Simulation summary

crystal, space group, theory, largest local d moment surviving at long times in the paramagnet [μ_B], largest instantaneous d-shell magnetic moment [μ_B]
Ti₄Co₇Ge₆, No. 229, PBEsol+DMFT, 0.160, 1.611